First-principles data

| crystal | case | functional | remark | result |
|---|---|---|---|---|
| O diffusion along the Σ5 (001) twist grain boundary in bcc Mo | - | PBEsol | the same calculation in r2SCAN missed its lab check | activation energy including any defect formation (along [310]) 1.02 eV; activation energy including any defect formation (along [-130]) 1.02 eV |
| O diffusion along the (202̄1)[12̄10] symmetric tilt grain boundary in hcp Ru | - | r²SCAN | this method missed its lab check | activation energy including any defect formation (along [1-210]) 1.04 eV; activation energy including any defect formation (along [10-1-4]) 2.20 eV; activation energy in the easiest direction minus the bulk's -0.09 eV; activation energy in the easiest direction minus the bulk's, plus the segregation energy -1.28 eV |
| H diffusion along the Σ5 (310)[001] symmetric tilt grain boundary in fcc Ir | - | PBEsol | the same calculation in r2SCAN missed its lab check | activation energy including any defect formation (along [001]) 0.28 eV; activation energy including any defect formation (along [1-30]) 0.08 eV; activation energy in the easiest direction minus the bulk's -0.35 eV; activation energy in the easiest direction minus the bulk's, plus the segregation energy -1.11 eV |
| cobalt diffusion along the Σ11 (332)[11̄0] symmetric tilt grain boundary in face-centered cubic copper | - | PBEsol | the same calculation in r2SCAN missed its lab check | activation energy including any defect formation (along [1-10]) 1.38 eV; activation energy including any defect formation (along [11-3]) 1.69 eV; activation energy in the easiest direction minus the bulk's -0.98 eV; activation energy in the easiest direction minus the bulk's, plus the segregation energy -0.98 eV |
| Si diffusion along the coincident-site Rh(111)/Si₃N₄(0001) heterointerface (β-Si₃N₄) | 25:3 surface unit cells, twist angle 30°, in-plane strain in Si₃N₄ of 2% and 2% | RPBE | the same calculation in r2SCAN missed its lab check; an idealized interface | activation energy including any defect formation (along [-101]) 2.37 eV; activation energy including any defect formation (along [1-21]) 2.37 eV; activation energy in the easiest direction minus the bulk's -0.25 eV; activation energy in the easiest direction minus the bulk's, plus the segregation energy -1.08 eV |
| F diffusion along the Σ13 (431)[-111] symmetric tilt grain boundary in bcc W | - | PBEsol | the same calculation in r2SCAN missed its lab check | activation energy including any defect formation (along [-111]) 0.61 eV; activation energy including any defect formation (along [2-57]) 2.23 eV; activation energy in the easiest direction minus the bulk's -0.43 eV; activation energy in the easiest direction minus the bulk's, plus the segregation energy -3.22 eV |
| interfacial diffusion of Pd at the Rh(111)/α-Al₂O₃(0001) coincidence interface with Al termination | 3:1 surface unit cells, twist angle 30°, in-plane strain in Al₂O₃ of -2.2% and -2.2% | RPBE | the same calculation in r2SCAN missed its lab check; an idealized interface; the cell's two interfaces act on each other across the thin layer | activation energy including any defect formation (along [-101]) 2.30 eV; activation energy including any defect formation (along [1-21]) 2.30 eV; activation energy in the easiest direction minus the bulk's -1.01 eV; activation energy in the easiest direction minus the bulk's, plus the segregation energy -1.22 eV |
| In diffusion along the coincidence interface of Ir(111) with Ti-terminated TiN(111) | matched at 16:13 surface cells, rotated by 13.9°, TiN strained by 0.8% and 0.8% | RPBE | the same calculation in r2SCAN missed its lab check; an idealized interface; metastable, as the host can rebuild around the defect | activation energy including any defect formation (along [-101]) 3.29 eV; activation energy including any defect formation (along [1-21]) 3.29 eV; activation energy in the easiest direction minus the bulk's -0.38 eV; activation energy in the easiest direction minus the bulk's, plus the segregation energy -0.77 eV |